DFT results

When N on O's site with added H near the interface of amorphous Al2O3 on amorphous InGaZnO4 (2.5 Å into the amorphous InGaZnO4 from interface 1) is calculated with HSE06 (remark: one site in one model; includes a wider rearrangement of the stack; not checked against measurements), the binding energy with respect to atomic H (positive = exothermic binding), q = +1 → +1 is 3.43 eV.
We ran RPBE on rescaled r²SCAN geometries on B in an interstitial position in TiSi2 (#70) (under 1 bar each of B2H6 and H2, if no compound forms) (remark: not checked against measurements) and found that its log10 of the equilibrium concentration of dissolved B in atoms per host atom at 100 °C is -3.4.
We ran RPBE on the bcc Mo grain boundary (symmetric tilt, Σ19, GB plane (116), rotation axis [1-10]) (remark: not checked against measurements) and found that its work of separation of the interface is 4.00 J/m2.
When the Ru(0001)/β-Si3N4(0001) CSL heterointerface containing Ti (one solute atom per 1.58 nm², matched at 25:3 surface cells, rotated by 30°, Si3N4 strained by 2.6% and 2.6%) is calculated with RPBE (remark: the same calculation in r2SCAN missed its lab check; an idealized interface, with no sites tried inside the Si3N4; includes a transfer of charge that parted faces wouldn't have), the Rice-Wang strengthening energy per solute atom (positive = strengthening, negative = embrittling), solute remaining on the Si3N4 surface is 1.16 eV.